Rb2MgNp3O12 (space group C2/m, No. 12) by r2SCAN+U => Np–O nearest-neighbor distance 1.85 Å, Mg–O nearest-neighbor distance 2.05 Å, Rb–O nearest-neighbor distance 3.23 Å